First-principles data

Compound, Case, Method, Remark, Soft-mode frequency along a [cm-1], Soft-mode frequency along b [cm-1], Soft-mode frequency along c [cm-1], Soft-mode share of the ionic permittivity along a, Soft-mode share of the ionic permittivity along b, Soft-mode share of the ionic permittivity along c
rutile TiO2 with 1 Sc for Ti and 1 Sb for Ti in 8 formula units, "lowest arrangement found, stress-free, space group C2/m, the ideal rutile cell's axes a ≤ b", GGA-PBEsol, the same calculation in r2SCAN+rVV10 missed its lab check; undoped rutile TiO2 comes out much too soft, 114, 114, 67, 0.28, 0.28, 0.87